DFT results

Compound & Symmetry & Functional & Remark & Formation energy [eV/atom] \\
\hline
Zr2Nb2CN3 & P4mm & DFT-PBEsol & - & -1.4 \\
AgGa$_{3}$As$_{2}$Se$_{2}$ & P$\bar{4}$m2 & DFT-PBEsol & - & -0.3 \\
RuNiRh & I4mm & r²SCAN+rVV10 & - & 0.1 \\
InGa$_{4}$SbP$_{4}$ & Cm & DFT-r2SCAN & - & -0.4 \\
CaZnO$_{2}$ & P3$_{1}$21 & vdW-DF-cx & - & -2.4 \\
Al$_{2}$S$_{2}$Se & I4$_{1}$md & r²SCAN+D4 & - & -1.2 \\
CuSn & P6/mmm & r²SCAN+D3(BJ)-ATM & - & 0.1 \\
Ba3STe2 & I4/mmm & DFT-HSE06 & - & -2.1 \\
Y$_{2}$NS & P6$_{3}$/mmc & DFT-HSE06 & doubtful: it includes the strain energy of another functional's geometry & -2.0 \\
Cu$_{2}$HgSiSe$_{2}$Te$_{2}$ & C2 & DFT-HSE06 & - & -0.3 \\
Ba$_{2}$PdO$_{4}$ & Cmmm & SCAN+rVV10 & - & -1.9 \\
RaAu$_{2}$F$_{6}$ & Immm & DFT-PBEsol & - & -1.8 \\
Mg$_{2}$ZnCd$_{2}$O$_{5}$ & Imm2 & DFT-r2SCAN & - & -1.9 \\
KTlI$_{2}$ & R3m & DFT-PBEsol & - & -1.2 \\
Li$_{2}$SrPbBi$_{2}$ & P$\bar{3}$m1 & DFT-HSE06 & - & -0.6 \\
Mg$_{2}$CdZn$_{3}$S$_{6}$ & P3m1 & r²SCAN+D4 & doubtful: it includes the strain energy of another functional's geometry & -1.2 \\
Lu2AgP2O & C2/m & DFT-PBEsol & - & -1.6 \\
BaScPt$_{2}$Zn & I$\bar{4}$m2 & DFT-r2SCAN & - & -0.9 \\
Na$_{3}$NbSe$_{4}$ & I$\bar{4}$3m & PET-OMat-S (machine-learned potential) & - & -1.0 \\
V$_{2}$WMo$_{2}$ & R$\bar{3}$m & SevenNet-l3i5 (machine-learned potential) & - & -0.1 \\
ordered Pd$_{5}$Zn$_{0.5}$Cd$_{0.5}$ & C2/m & DFT-r2SCAN & - & -0.2 \\
FrPtF$_{6}$ & R$\bar{3}$m & DFT-PBEsol & - & -1.8 \\
SrPbCu$_{2}$Sb$_{2}$ & P$\bar{3}$m1 & DFT-HSE06 & - & -0.4 \\
Zr3Te4 & R-3m & vdW-DF-C09 & doubtful: it includes the strain energy of another functional's geometry & -0.7 \\
Hg3As2Br2 & P-1 & r²SCAN+D3(BJ)-ATM+SOC & - & -0.4 \\
CsAg$_{2}$ScP$_{2}$O$_{8}$ & P$\bar{3}$m1 & WC & doubtful: it includes the strain energy of another functional's geometry & -2.0 \\
Ti$_{4}$W & R$\bar{3}$m & DFT-HSE06 & - & 0.1 \\
Y$_{2}$ZnSi$_{2}$ & Immm & DFT-PBEsol & - & -0.7 \\
TcAgF6 & R-3 & DFT (LDA) & doubtful: it includes the strain energy of another functional's geometry & -1.9 \\
Hf$_{2}$VAu & P4/mmm & DFT-PBEsol & - & -0.2 \\
CaMg2P2O8 & R-3 & SevenNet-0 (machine-learned potential) & - & -2.7 \\
MgAuIn & F$\bar{4}$3m & MS0 & - & -0.5 \\